First-principles data

a rearranged form of amorphous Al2O3 with F, after replacing 5.4 O per nm² by 2 F each, 1.11 nm² cell by r2SCAN+rVV10 (remark: a rebuilt layer, which a real surface needn't reach; from a provisional projection; one patch of a glass that a learned potential made) → bond-averaged F-Al ICOHP for added F atoms with Al coordination number 2 -5.07 eV, ICOBI_avg (F–Al) for added F with 2 F–Al bonds 0.38
AlN(10-10), with one F on each top Al and one H on each top N, after replacing 1.1 N per nm² by 3 F each, 0.93 nm² cell by r2SCAN+rVV10 (remark: a rebuilt layer, which a real surface needn't reach; from a provisional projection) → bond-averaged F-Al ICOHP for added F atoms with Al coordination number 1 -7.26 eV, ICOBI_avg (F–Al) for added F with 1 F–Al bonds 0.62
Al(110) surface carrying 4.4 adsorbed fluorine atoms per nm², with no termination before adsorption, 0.90 nm² cell by r2SCAN+rVV10 (remark: a rebuilt layer, which a real surface needn't reach; from a provisional projection) → average ICOHP between added F and its bonded Al neighbors (2 in all, at least one more than 0.6 Å above it) -4.83 eV, mean ICOBI per F–Al bond for added F coordinated to 2 Al and lying more than 0.6 Å below at least one of them 0.37